First-principles data

Compound; Space group; Theory; Remark; Density of states within about 0.4 eV of the Fermi level [states/eV per atom]
Ba3Hf2O9Ta; #123; GGA-PBE; doubtful; 0.148